Simulation summary

At the OFR2 level, the (110) surface of AuAgIn in I4mm (9.0 Å film) shows a work function φ of 4.23 eV.
According to HLE17, a (110)-oriented YRhPdZn surface in F-43m (11.4 Å thick) has a work function φ of 3.81 eV.
According to hybrid DFT (HSE06), a (001)-oriented Fe5Al6 surface in Immm (5.9 Å thick) (remark: doubtful) has a work function φ of 4.48 eV.
At the hybrid DFT (HSE06) level, the (11-20) surface of Pt2Al3 in P-3m1 (4.2 Å film) shows a work function φ of 4.80 eV.